Simulation summary

## Sr5Bi2Te2S6 (space group P-3m1)
r2SCAN results
magnetic moment: 0.00 μB per atom

## BaY2CoO5 (space group P21/c)
r²SCAN+U results
magnetic moment: 0.00 μB per atom

## TiGeO₄ (space group I4₁md)
HSE06 results
magnetic moment: 0.00 μB per atom

## Sc4PtCd (space group F-43m)
r2SCAN results
magnetic moment: 0.23 μB per atom

## MgAu3 (space group P63/mmc)
r2SCAN results
magnetic moment: 0.00 μB per atom

## AgAlTe2 (space group I-42d)
r²SCANh results
magnetic moment: 0.00 μB per atom

## Na₂ZrO₆H₆ (space group R3̄)
r²SCAN+rVV10 results
magnetic moment: 0.00 μB per atom

## ordered Cu₂Te₂.₅Se₀.₅ (space group Pmmn)
r2SCAN results
magnetic moment: 0.00 μB per atom

## Pd₄CaSi₃ (space group P4/mmm)
r2SCAN results
magnetic moment: 0.00 μB per atom

## BiGeTe3 (space group R-3)
r²SCAN+rVV10 results
magnetic moment: 0.00 μB per atom

## Tl2Cu2SnTe4 (space group Ibam)
r²SCAN+rVV10 results
magnetic moment: 0.00 μB per atom

## V₂Mg₃O₈ (space group Cmce)
HSE06 results
magnetic moment: 0.00 μB per atom